DFT results

Si-terminated CoSi₂(111) surface with one Si atom at 6.1 Å depth replaced by Nb by rev-vdW-DF2 => signed vertical distance of Nb above the clean slab's top atoms -6.06 Å, Nb offset from the lattice site 0.03 Å, Nb–Co nearest-neighbour distance 2.37 Å, Nb–Si nearest-neighbour distance 2.73 Å, Bader charge on Nb 1.12 e, maximum host-atom displacement 0.18 Å
pristine surface of amorphous InGaZnO₄, surface In atom (bonded to 4 O, and to Cl of the adsorbate; 1.2 Å below the adsorbate-free surface's top heavy atom) beside intact adsorbed HfCl4, coverage 0.86 × 10¹⁴ cm⁻² by HSE06 ΔSCF on r2SCAN+rVV10 geometries (remark: its lab check passed, but had no case like this; one small patch, and a learned potential made the glass) => ΔBE(In 3d5/2) vs. the substrate peak 0.27 eV
O-site vacancy in amorphous quaternary In–Ga–Zn–O, In:Ga:Zn = 2:1:3, sample #5 (162 atoms), Fermi level at the CBM, relative to ½O₂ by HSE06 (relaxed in HSE06) (remark: a learned potential made the glass; not checked against measurements) => ΔEf(min) + ΔEm(long-range) for charge state +2 3.18 eV
gas-phase reaction SiHMe(OEt)2 → SiMe(OEt) + EtOH by transition-state theory on ωB97M(2)//PBE0-D3(BJ) (remark: not checked against measurements) => log10 of the HPL rate constant k∞ in s⁻¹ at 200 °C -23.2, log10 of the HPL rate constant k∞ in s⁻¹ at 300 °C -16.8, log10 of the HPL rate constant k∞ in s⁻¹ at 400 °C -12.3
fluorine loss from adsorbed PF₂ (PF₂* → PF* + F*) on the Ni/Si-terminated NiSi(010) slab with bulk axes b < a < c by harmonic transition-state theory on RPBE//rev-vdW-DF2 => log10 of the forward rate coefficient in s⁻¹ at 200 °C 10.2, log10 of the forward rate coefficient in s⁻¹ at 300 °C 10.6, log10 of the forward rate coefficient in s⁻¹ at 400 °C 10.9, log10(k_rev/s⁻¹) at 300 °C, per site at unit coverages -0.8
α-Al₂O₃, complex of O-site N and interstitial H, charge +1, spin 1/2, about C1 symmetry, nucleus: N with 1 H at 1.03 Å and 4 Al at 1.93 to 2.22 Å, part of the defect and with the most spin by r2SCAN on HSE06 geometries (remark: in a test radical the isotropic part was over 25% off the all-electron value) => isotropic part of the nitrogen-14 hyperfine tensor 36.8 MHz, ¹⁴N anisotropic hyperfine constant b (A∥ = a + 2b) 33.5 MHz
Cu at the Σ3 (111)[1-10] symmetric tilt grain boundary in bcc Mo, substituting on the most compressed Mo site, one solute atom per 0.69 nm² by r2SCAN meta-GGA (remark: this method missed its lab check) => segregation energy from substitutional solution in bulk molybdenum (negative when the solute is bound) -1.09 eV
Si at the Σ17 (410)[001] symmetric tilt grain boundary in fcc Cu, one solute atom per 0.79 nm² by DFT (PBEsol) (remark: only its sign in r2SCAN was checked against measurements) => free-surface minus interface segregation energy per solute atom (Rice-Wang, negative = embrittling), with the solute at its as-cleaved surface site 0.05 eV
Rh(211) with adsorbed Rh(CH₂CHCH₂)₃ by RPBE//rev-vdW-DF2 (remark: the same calculation in rev-vdW-DF2 missed its lab check on binding energies; some starts fell apart, so it may be short-lived) => Gibbs adsorption energy within the harmonic approximation at 200 °C and 10 Pa -0.42 eV, Gibbs adsorption energy within the harmonic approximation at 300 °C and 10 Pa -0.13 eV, Gibbs adsorption energy within the harmonic approximation at 400 °C and 10 Pa 0.16 eV
atomic Al adsorbed on Al/Ir-terminated IrAl(110), lateral cell area: 1.02 nm² by rev-vdW-DF2 => work function Φ at 1.0 nm⁻² 4.76 eV, mean Bader charge per adsorbate at 1.0 per nm² 1.16 e, work function Φ at 3.9 nm⁻² 4.16 eV, mean Bader charge per adsorbate at 3.9 per nm² 1.07 e, work function Φ at 9.8 nm⁻² 4.29 eV, mean Bader charge per adsorbate at 9.8 per nm² 0.59 e
HF-promoted aqueous-phase hydrolysis of the Si-O linkage in the SiF₃-OSi(OH)₃ cluster representing SiO₂, associative pathway, 3 additional explicit waters, etchant concentration 1 mol/L by ωB97M-V/C-PCM//B3LYP-D4 (remark: this method missed its lab check) => overall free-energy barrier ΔG‡ (25 °C, largest climb from the reactants or any earlier minimum, even an off-pathway one) 56.5 kJ/mol, log10(k_Eyring/s⁻¹) per bond at 25 °C with 1 mol/L etchant 2.9
4H-SiC (space group P63mc), interstitial N, net spin 0 μB at charge +1 and 1 μB at charge 0 by HSE06 hybrid DFT (remark: such values missed their lab check) => 0 K emission peak width (FWHM) for capture of a CBM electron by the +1 charge state 0.47 eV
rutile-type TiO₂ with 2 substitutional Al on the Ti sublattice and 1 vacancy on the O sublattice per 8-formula-unit cell, most stable configuration found, (100)-oriented film, -2% in-plane biaxial strain, P1 symmetry, axes of the ideal rutile cell, monodomain at 0 K and fixed strain by DFT-LDA (remark: the same calculation in r2SCAN+rVV10 missed its lab check; undoped rutile TiO2 comes out much too soft) => avg. static dielectric constant κ 39.8, static relative permittivity along the film normal 34.4, static dielectric constant along a 34.5, static κ along the b axis 30.6, static dielectric tensor component εcc 54.1
wurtzite GaN (space group P6₃mc, #186), N-site P, most stable geometry for each charge state by HSE06 hybrid DFT (remark: not checked against measurements) => E(0/1+) - E_VBM 0.21 eV, linear pressure coefficient of ε(+1/0) − E_VBM -1 meV/GPa, pressure dependence of the (+1/0) level depth below EC, d(EC − ET)/dP 39 meV/GPa
the gas-phase reaction InMe2(dmp) + NH3 → InMe(NH2)(dmp) + CH4, dmp: 3-dimethylaminopropyl by ωB97M(2)//PBE0-D3(BJ) (remark: not checked against measurements; the barrier from the reactants' complex may be much higher) => ΔH‡ (298 K), one step, relative to separated reactants 102.4 kJ/mol
a-Si₃N₄ with 4.3 NH₂ sites and 4.3 NH sites per nm² of surface, Hf atom (in Cl3Hf; bonded to 3 Cl, and to 3 N of the surface) of the adsorbed product of the step N-H* + HfCl4 → N-HfCl3* + HCl, coverage 0.86 × 10¹⁴ cm⁻² by HSE06 ΔSCF on r2SCAN+rVV10 geometries (remark: its lab check passed, but had no case like this; one small patch, and a learned potential made the glass; the surface is metastable, as it has a lower form; its calibration, in a metal, may not carry over; the product may have lower forms; less sure, as electrons probably drifted into a level that the hole pulls down; less sure for a transition metal in a compound) => Hf 4f7/2 binding energy (referenced to the vacuum level of the adsorbate-free surface, calibrated to one measured line) 20.83 eV
α-quartz SiO₂, complex of Si-site As and Si-site Ge, charge 0, spin 1/2, about C1 symmetry, nucleus: O with 1 Si at 1.63 Å and 1 As at 1.73 Å, 1.73 Å from the atom with the most spin by HSE06 hybrid DFT (remark: this charge is never the stable one) => a_iso(¹⁷O) -25.2 MHz, ¹⁷O axial hyperfine parameter b with A∥ = a + 2b -5.60 MHz, ¹⁷O quadrupolar coupling constant CQ -7.81 MHz, ηQ 0.24, atomic spin population (Voronoi partitioning) 0.028 electrons, integrated s spin density inside the atomic PAW sphere 0.003 electrons
O–O-preserving pathway for Zr–N cleavage by H₂O₂(aq) in a Zr(OH)₃-NHZr(OH)₃ cluster representing the oxidized surface of zirconium nitride, 3 additional explicit waters, etchant concentration 1 mol/L, via initial coordination of the entering group to the metal by LC-ωPBE-D3(BJ)/SMD//B3LYP-D4 (remark: this method missed its lab check; in ωB97M-V/SMD it lies below a neighboring minimum, so is no barrier from that side; includes the metal's uptake of water; the metal may hold too few waters; forms with a further bridge, which can be much lower, were left out) => ΔG(TS3) vs. separated reactants (Zr–O formation, H transfer, 25 °C) -158.5 kJ/mol
amorphous In-Ga oxide (In:Ga = 1:5), O vacancy (charge +1; the missing O was bonded to 3 Ga; nearest metals Ga at 1.7 Å, Ga at 1.9 Å, Ga at 2.2 Å, Ga at 3.4 Å and Ga at 3.5 Å) by HSE06 on r2SCAN geometries (remark: not checked against measurements; a learned potential made the glass; this form is never the stable one in HSE06) => In, Ga and H hyperfine-induced ESR width (SD of the full spectrum about its centre) 64.8 mT, standard deviation of the complete electron paramagnetic resonance line shape from hyperfine coupling to all indium, gallium and hydrogen nuclei but the single largest contributor 39.3 mT, fractional spin participation ratio in a supercell of approximately 180 atoms 0.038
wurtzite CoO(0001) with 5.7 bridging OH per nm² (a model of cobalt's native oxide), reaction MoO2Cl2 → MoO2Cl* + Cl*, 1.40 nm² cell by r2SCAN+rVV10 (remark: other bonds change too) => length of the new Mo-O bond in the product 1.76 Å, length of the new Cl-Co bond in the product 2.26 Å
an adlayer of atomic O on Ni(111), 0.85 nm² cell by rev-vdW-DF2 => work function Φ at 1.2 nm⁻² 5.50 eV, mean Bader charge per adsorbate at 1.2 per nm² -0.85 e, work function Φ at 4.7 nm⁻² 5.99 eV, mean Bader charge per adsorbate at 4.7 per nm² -0.84 e, work function Φ at 7.1 nm⁻² 6.35 eV, mean Bader charge per adsorbate at 7.1 per nm² -0.81 e
monoclinic HfZrO₄ (space group P2₁, #4), Hf-site C, ordered phase of the alloy, optimal growth conditions for incorporation, chemical potentials of -1.89 eV (C) and -9.21 eV (Hf) relative to their elemental references by r2SCAN with HSE06 band edges (remark: not checked against measurements) => charge-state +4 formation energy (EF at the VB maximum) -0.76 eV, charge-state +3 formation energy (EF at the VB maximum) -0.27 eV, charge-state +2 formation energy (EF at the VB maximum) 0.40 eV, charge-state 0 formation energy (EF at the VB maximum) 2.03 eV, charge-state -1 formation energy (EF at the VB maximum) 6.65 eV, charge-state -2 formation energy (EF at the VB maximum) 10.24 eV
SiH3I adsorbed on Si-terminated TiSi(210) (axes b < c < a) by r2SCAN+rVV10//rev-vdW-DF2 (remark: the same calculation in rev-vdW-DF2 missed its lab check) => chemisorption or physisorption energy (negative if bound) -1.82 eV, energy of formation from SiH₄(g), HI(g) and H₂(g) -2.51 eV
Si₃₆N₂₂C₂₈H₅₄ model of a-SiCN:H at 39 at% H, reaction Si-C + HBr → Si-Br + H-C of one molecule with one Si-C bond, one bond chosen as representative, 1.87 Å long, coordination 1 N + 3 C at the attacked Si and 2 H + 2 Si at the leaving C, angles to the bond at that C 105°, 113°, 117° by r2SCAN+rVV10 (remark: this method missed its lab check on reaction energies; the glass is a bond-switching model) => ΔrG at 25 °C and gas partial pressures of 1 bar each 0.95 eV, ΔrG at 400 °C and gas partial pressures of 1 bar each 1.55 eV, ΔrG at 900 °C and gas partial pressures of 1 bar each 2.31 eV
cuprite Cu₂O, Cu-site P, dopant-favourable growth limit, (Δμ_P, Δμ_Cu) = (-4.59, 0) eV with respect to the elements by r2SCAN with HSE06 band edges (remark: not checked against measurements) => charge-state +2 formation energy (EF at the VB maximum) 4.34 eV, charge-state +1 formation energy (EF at the VB maximum) 4.70 eV, charge-state 0 formation energy (EF at the VB maximum) 6.14 eV, charge-state -1 formation energy (EF at the VB maximum) 6.46 eV, charge-state -2 formation energy (EF at the VB maximum) 8.20 eV, energy of defect formation with the Fermi level at the gap centre 5.44 eV
SnCl₂ + Si₂H₆ → SnHCl + SiH₃SiH₂Cl (gas-phase ligand exchange) by r2SCAN-D4//ωB97X-D3(BJ) (remark: not checked against measurements; the saddle lies below the separated products) => activation enthalpy at 298 K relative to the separated reactants on the singlet surface 62.7 kJ/mol
acid–base equilibrium [Pd(C₃H₄N₂)(H₂O)₃]²⁺ ⇌ H⁺ + [Pd(C₃H₄N₂)(OH)(H₂O)₂]⁺ in aqueous medium, ligand, in any protonation state: pyrazole by ωB97M-V/C-PCM//B3LYP-D4 with no outer waters and a literature proton hydration energy (remark: the same calculation in ωB97M-V/SMD missed its lab check) => pKa (25 °C) -6.2
reaction Ti(CH3CH(CH2)CH3)Cl3* → Ti(CH3C(CH2)CH3)Cl3* + H* on Al-terminated γ-TiAl(110) by harmonic transition-state theory on r2SCAN+rVV10//rev-vdW-DF2 (remark: the same calculation in rev-vdW-DF2 missed its lab check on barriers; the slab's lower magnetic state isn't used; further bonds break past the saddle) => log10 of the forward rate coefficient in s⁻¹ at 200 °C 6.3, log10 of the forward rate coefficient in s⁻¹ at 300 °C 7.5, log10 of the forward rate coefficient in s⁻¹ at 400 °C 8.3, log10(k_rev/s⁻¹) at 300 °C, per site at unit coverages 8.5
atomic Cl adsorbed on bare Ru(0001), coverage 0.99 per nm² by RPA@PBEsol//r2SCAN+rVV10 (remark: not checked against measurements) => E_slab+ads − E_slab − E_ads,free -3.53 eV
(Ca, Ta) co-doped rutile TiO₂ with 1 Ca and 2 Ta on Ti sites in 8 formula units, most stable of the configurations tested, unstressed, monoclinic Cm by DFT (PBEsol) (remark: not checked against measurements) => minimum Γ-point optical phonon wavenumber (24-atom cell, without LO/TO splitting) 55 cm⁻¹, highest zone-centre optical phonon frequency in the 24-atom cell without LO-TO splitting 853 cm⁻¹
the Σ75 (7-51)[11-2] symmetric tilt grain boundary in rock-salt TiN by RPBE (remark: not checked against measurements) => separation energy 2.36 J m⁻²
Ti 2-atom cluster on the bare (001) face of tetragonal W₂N (β-Mo₂N-type), lowest-energy structure lying parallel to the surface by DFT (PBEsol) (remark: the surface is metastable, as it has a lower form) => smallest Ti-Ti separation within the cluster 3.03 Å, nearest-neighbor distance to a surface N atom 1.91 Å, Bader net charge on the supported cluster (positive = electron-deficient) 1.60 e, Σm_Hirshfeld over the cluster atoms (spin only) 0.0 μB, metal–support adhesion energy of the whole cluster, with the free cluster held in its adsorbed shape (positive if bound) 9.33 eV